* polar orthorhombic (Pca21) ZrO2 with Gd on 6.25% of the cation sites and compensating vacancies on 1.56% of the O sites, (111) film at 0% biaxial strain, one quasi-random Zr30Gd2O63 cell, lowest unconstrained path found for polarization reversal in 32 formula units: r²SCAN+rVV10 (remark: 4f levels left out) cell volume per cation at the saddle point 34.36 Å³, calculated band gap (at the transition state) 4.3 eV
* gas-phase reaction OsOCl₄⁻ → OsOCl₃⁻ + Cl: ωB97M-V//ωB97X-D3(BJ) (remark: not checked against measurements; far from the other functionals) E_diss at 0 K 2.77 eV